## bare Mo(110) surface relative to amorphous SiO$_2$ with 4.1 OH nm⁻², initial uptake of MoOF4 after the inhibitor bis(dimethylamino)dimethylsilane (100 Pa; a full layer wherever it stays), precursor at 10 Pa
transition-state theory on r2SCAN+rVV10 (no better than guessing on published processes) results
remark: this method missed its lab check on sticking probabilities; first steps on ideal surfaces, not a film's selectivity; one patch of a glass that a learned potential made; the slab has a lower form; this approach missed its lab check on selectivity; uptake on Mo(110) is rough
decadic logarithm of the uptake rate ratio r(Mo(110))/r(SiO$_2$) at 250 °C: 5.8